compound & symmetry & case & method & remark & result \\
\hline
monoclinic ZrO2 & P2_1/c, No. 14 & nearest-neighbor Cl(O)–Ta(Zr) pair, charge +1, spin 1/2, on the O site with 3 Zr at a mean 2.09 Å, about C1 symmetry, nucleus: Cl with 1 Ta at 2.37 Å, 2 Zr at 2.45 to 2.61 Å and 3 O at 2.63 to 2.71 Å, part of the defect, 2.37 Å from the atom with the most spin & DD-PBE0 on HSE06 geometries & - & quadrupolar coupling constant CQ of chlorine-35 -13.5 MHz; Voronoi spin population of the atom 0.028 electrons \\
CH2CCHC(CH2)O(a) → CH2C(O)CHCCH(a) + H(a) on RuAl(110)-Al/Ru & - & - & r2SCAN+rVV10//rev-vdW-DF2 & not checked against measurements; the slab's lower magnetic state isn't used & reaction energy with each species adsorbed separately -0.51 eV \\
amorphous In-Ga oxide (In:Ga = 3:1) & - & In atom (bonded to 6 O at 2.11 to 2.45 Å), defect-free, quenched sample 6 & HSE06 on r2SCAN geometries & such values missed their lab check, which had only other elements; a learned potential made the glass & ¹¹⁵In NQCC (C_Q) 205 MHz \\
CuCl (110) & - & reaction Cu* + Cl* + TMEDA(g) → Cu vacancy + CuCl(TMEDA)(g) (TMEDA = tetramethylethylenediamine) at a top Cu atom (originally bonded to 3 Cl), 1.60 nm² slab cell & rev-vdW-DF2//r2SCAN+rVV10 & not checked against measurements; the whole slab distorted, so it may not be the real surface & energy change of the overall reaction per etched atom 0.48 eV \\
MoC & P-6m2, No. 187 & Zn dissolved, rich limits from the elemental reference phases or the onset of spontaneous vacancy formation, neglecting secondary compound phases & PBEsol on r2SCAN geometries & not checked against measurements & Q_int (equilibrium, Mo-rich, from the most stable site) 4.24 eV; Q_int (equilibrium, C-rich, from the most stable site) 4.69 eV \\
wurtzite BeO & P63mc & Bi on Be's site & G0W0 from r2SCAN + r2SCAN relaxation energies & spin-orbit coupling matters here, and is left out; the host's gap may be too narrow; not converged with the cell's size; not checked against measurements & E(+/0) - E_VBM 7.09 eV; E(0/−) - E_VBM 7.65 eV; E(−/2−) - E_VBM 8.52 eV \\
one additional C atom incorporated in an amorphous Al60Ti40 matrix & - & multi-cell average, minimum-energy site & DFT-r2SCAN & a learned potential made the glass & closest host-atom distance from C 2.02 Å; CN(C) 6 \\
a-InGaZnO (In:Ga:Zn = 3:2:1) with one O atom replaced by Cl & - & O site with Ga–O = 1.82 Å, Zn–O = 1.88 Å and In–O = 2.14 Å before defect formation & HSE06 (relaxed in HSE06) & a learned potential made the glass; not checked against measurements; one site in one model & Fermi level, counted upwards from the conduction band minimum, at which the ion takes two electrons and parts into a neutral O vacancy and a distant ion (charge +1) 0.44 eV \\
Cu & Fm-3m, No. 225 & pair of Ta atoms, each substituting for Cu,, 108-atom host supercell & DFT-r2SCAN & - & d(Ta–Ta) in the lowest-energy structure found 2.68 Å \\
Si on Ga's site with added H near the interface of pseudomorphic Al0.25Ga0.75N on GaN(0001) & - & Al0.25Ga0.75N/GaN interface 1, gallium-polar (0001) orientation of the GaN, 3.6 Å into the GaN & DFT-HSE06 & one site in one model; the passivant doesn't stay bonded at the defect & total spin moment in charge state +2 0.00 μB \\
Ta5N6 & P6_3/mcm, No. 193 & point defect Nb(i) & PBEsol on r2SCAN geometries & not checked against measurements & solution energy of Nb relative to bulk Nb 1.13 eV \\
(101) surface of α-cristobalite SiO2 with a single-silanol density of 4.9 nm⁻² & - & O atom (in C3H11AlNO3; bonded to O and Al; accepting an H bond from O) of the adsorbed product of the step O-AlH2(NMe3)* + O3 → O-AlH(NMe3)(OOOH)* (earlier: AlH3(NMe3) binds at O-H and loses H as H2), coverage = 0.61/nm2 & r2SCAN ΔSCF on r2SCAN+rVV10 geometries & not checked against measurements; the product may have lower forms; less sure, as electrons probably drifted into a level that the hole pulls down & O 1s core-electron binding energy shift (ΔCEBE) relative to O bound to O in an isolated O3 molecule -2.82 eV; final-state contribution to the O 1s core-level shift relative to O bonded to O in gas-phase O3 -1.56 eV \\
β-Si3N4 (0001) surface with NH2 and NH densities of 6.0 and 6.0 nm⁻², respectively & - & reaction N-H* + Cu(hfac)2 → N-Cu(hfac)* + Hhfac (first ligand exchange), in-plane supercell area 1.50 nm² & r2SCAN+rVV10 & not checked against measurements & binding energy before reaction (negative if bound) -1.48 eV; E_rxn (separated products vs. separated reactants) 0.48 eV; E(separated products, best site found) − E(separated reactants) -0.21 eV; energy of the adsorbed products relative to the separated reactants, before desorption -0.06 eV; ΔE_des of the gaseous product 0.54 eV \\
amorphous In-Ga oxide (In:Ga = 2:1) & - & O atom (bonded to 2 In and 1 Ga; 3.53 Å from the defect) at an O vacancy holding two H (charge +2; as one H on metal and a hydroxyl; the missing O was bonded to 1 In and 2 Ga; nearest metals Ga at 1.8 Å, Ga at 2.0 Å, In at 2.6 Å, In at 3.3 Å and In at 3.3 Å) & DFT-r2SCAN & such values missed their lab check; a learned potential made the glass; includes a lasting rearrangement of the glass & ¹⁷O C_Q 2.92 MHz; electric field gradient asymmetry parameter 0.79 \\
amorphous indium-zinc oxide (2:1 In:Zn) & - & O atom (bonded to 3 In at 2.05 to 2.14 Å), quenched, defect-free, sample ID 5 & DFT-r2SCAN & such values missed their lab check; a learned potential made the glass & ¹⁷O C_Q 5.99 MHz; electric field gradient asymmetry parameter 0.47 \\
Ni(CH3CH(CH2)CH3)Cl adsorbed on Al-terminated Ni2Al3(10-11) & - & - & optB88-vdW//rev-vdW-DF2 & the same calculation in rev-vdW-DF2 missed its lab check & formation energy referenced to solid Ni and gas-phase CH4, HCl and H2 -0.56 eV \\
α-Al2O3 & - & nearest-neighbor C(O)–La(Al) pair, defect charge +1, electron spin 1/2, point symmetry ~C1 & DD-PBE0 on HSE06 geometries & this charge is never the stable one & sum of Al atomic spin populations 0.11 electrons; sum of C atomic spin populations 0.61 electrons; sum of La atomic spin populations 0.01 electrons; sum of O atomic spin populations 0.27 electrons \\
rutile (TiO2) & - & point defect Mo(Ti), charge 0, spin 1, about C2h symmetry, nucleus: O with 2 Ti at 1.89 to 1.95 Å and 1 Mo at 2.05 Å, 2.05 Å from the atom with the most spin, mean of 2 alike & DFT-HSE06 & - & isotropic ¹⁷O hyperfine constant A_iso 1.82 MHz; anisotropic ¹⁷O hyperfine coupling constant b (A∥ = a + 2b) 2.32 MHz; Voronoi spin population of the atom 0.068 electrons; p contribution to the site's PAW-sphere spin magnetisation 0.021 electrons \\
bare AlN(10-10) surface with no adsorbates & - & band of the antisymmetric C-H stretch of CH3 bonded to N (mixed with the C-H stretch of CH3 bonded to N; the 3rd highest in wavenumber of 3 such; 2 modes per cell) at the reacting site after the step Hf(NMe2)4 → Hf(NMe2)3* + NMe2*, 0.9 nm² per periodic cell & rev-vdW-DF2 & the product may have lower forms & intensity-weighted band center in the harmonic approximation 2865 cm-1 \\
diamond cubic Si & - & nearest-neighbor Pt(Si)–Te(Si) pair, ground-state structure at each charge state q & DFT-r2SCAN & - & defect relaxation volume in charge state +1 at EF = E_VBM 11.9 Å³; relaxation volume at charge +1, Fermi level at the bottom of the conduction band 9.1 Å³; lower bound over defect orientations of the formation energy change per unit tensile biaxial strain in the (001) plane, charge +1, Fermi level at VBM -137 meV/%; (dE_f/dε_∥)_max over orientations, (001) biaxial strain, tension positive, q = +1, EF = E_VBM -68 meV/%; strain derivative of the defect formation energy for uniaxial stress along [110] (tensile strain positive), charge state +1, EF at the VBM, minimum over defect orientations -88 meV/%; max. dE_f/dε over orientations (uniaxial stress ∥ [110], tensile ε > 0, q = +1, EF = E_VBM) 24 meV/% \\
Si2H6* on Si-terminated RhSi(011) (MnP prototype, b < a < c) at a preadsorbed Cl coverage of 8.8 nm⁻² & - & slab cell with a surface area of 1.58 nm² & r2SCAN+rVV10//rev-vdW-DF2 & the same calculation in rev-vdW-DF2 missed its lab check on clean surfaces; an adsorbed state may be short-lived & E_ads (negative if bound) -0.33 eV \\
CH adsorbed on Ru/Si-terminated CsCl-type RuSi(110) precovered with 14.4 Si per nm² & - & 0.97 nm² cell & RPBE//rev-vdW-DF2 & the same calculation in rev-vdW-DF2 missed its lab check on clean surfaces; the surface itself rearranges; an adsorbed state may be short-lived & formation energy with CH4(g) and H2(g) as reference states 0.91 eV; change in adsorbate binding energy from the clean surface (positive = weakened, negative = strengthened) -1.13 eV \\
amorphous Ga-Zn oxide (Ga:Zn = 5:1) & - & Ga atom (bonded to 4 O; 3.24 Å from the defect) at interstitial H (charge -1; as a hydroxyl; nearest metals Ga at 2.3 Å, Ga at 2.6 Å, Ga at 2.7 Å, Zn at 3.0 Å and Ga at 3.2 Å) & LAK on r2SCAN geometries & such values missed their lab check; a learned potential made the glass; metals trap two of the electrons; includes a lasting rearrangement of the glass & C_Q(⁷¹Ga) 20.3 MHz \\
V_O with 2 added H near the a-Al2O3/a-SiO2 interface & - & d_int = 2.6 Å (in a-Al2O3, from interface #1) & DFT-r2SCAN & one site in one model; a metastable level in HSE06; the passivant doesn't stay bonded at the defect; an unsure charge correction; the same calculation in HSE06 missed its lab check & thermodynamic transition level ε(+4/+3) relative to the valence band maximum of amorphous Al2O3 2.45 eV \\
CuAl2 & I4/mcm & free-standing 1.12 nm thick (101) film, 18 atomic layers, both faces Al-terminated and cut 0.34 Å above the next Cu layer, with 4.3 N atoms/nm² adsorbed in an ordered layer on the top face & PBEsol on rescaled r2SCAN geometries & partly reconstructed from the ideal cut & N(EF) per atom of the conductor 0.374 states/(eV atom) \\
rutile GeO2 & - & nearest-neighbor Al(Ge)–Al(Ge) pair, ground-state structure at each charge state q & DFT-HSE06 & the supercell may bias an open shell's anisotropy; not checked against measurements & dE_f/dε for biaxial strain in the (001) plane, tension positive, q = 0 -19 meV/%; strain derivative of the defect formation energy under uniaxial tension along [100], charge state 0 -5 meV/% \\
SiH4* + Br* → SiH3* + HBr* step on Si-terminated Mo3Si(110) bearing a Br precoverage of 7.4 atoms per nm² & - & slab cell with a surface area of 1.35 nm² & optB88-vdW//rev-vdW-DF2 & not checked against measurements; the layer rearranges into a higher form than its reference, and a lower one may exist; an adsorbed state may be short-lived & reaction energy with each species adsorbed separately 0.53 eV \\
4H-SiC & - & nearest-neighbor N(C)–v(C) pair, h and k C sites, moment 0 μB for q = +1 and 1 μB for q = 0, metastable structure for q = 0 & HISS & such barriers missed their lab check, and real ones can be far lower & Marcus electron-capture barrier, q = +1 0.05 eV; Eb,p (classical, CC diagram, q = 0 before capture) 2.08 eV; Marcus barrier height for hole trapping at the defect with charge 0 1.18 eV \\
amorphous indium-gallium oxide (1:5 In:Ga) & - & In atom (with a share of the trapped electrons; neighbours O at 2.11, 2.15, 2.17 and 2.32 Å; nearest metal Ga at 2.62 Å; 2.23 Å from the defect) at an O vacancy (charge 0; the missing O was bonded to 2 In and 2 Ga; nearest metals Ga at 1.0 Å, Ga at 2.2 Å, In at 2.2 Å, In at 2.8 Å and Ga at 3.2 Å) & r2SCAN ΔSCF & not checked against measurements; a learned potential made the glass & EB(In 3d) − ⟨EB(In 3d, defect-free film)⟩ -0.59 eV \\
an extra H atom in amorphous Ru72B28 & - & mean over cells, without zero-point energy & DFT-r2SCAN & this method missed its lab check on diffusion barriers; a learned potential made the glass & dissolution energy per atom from gaseous H2 at the most stable site 0.02 eV \\
Si dangling bond (backed by three Si) with added SH near the interface of nitrided SiO2 on Si(001) & - & at a depth of 1.4 Å in the Si from interface 1 & DFT-r2SCAN & one site in one model; its depth differs with its charge; this method missed its lab check & equilibrium S-H bond length, charge state 0 1.340 Å; harmonic S-H stretch wavenumber, charge state 0 2702 cm-1; anharmonic S-H stretch vibration wavenumber, q = 0 2607 cm-1; harmonic S-D bond-stretching wavenumber, charge state q = 0 1940 cm-1; anharmonic ν(S-D), q = 0 1891 cm-1 \\
bare GaAs(110) & - & surface As atom (bonded to Ga, and to N of the adsorbate; 0.1 Å above the adsorbate-free surface's top heavy atom) beside reacted NF3 (split into FN (on As and Ga) and 2 × F (on Ga)), coverage 0.74 per nm² & r2SCAN on r2SCAN+rVV10 geometries & other products may be lower; less sure, as electrons probably drifted into a level that the hole pulls down & As Bader charge (core-hole state, incl. hole charge) 0.22 e \\